Computed values

Task: estimate the HSE06 result for cubic AlCo$_{2}$Si (Fm$\bar{3}$m, no. 225) (+1.6% (110) biaxial strain).
Answer: net magnetic moment 0.4 μB per atom